When LiVS2 [P63mc] is calculated with HSE06, the calculated band gap is 1.49 eV.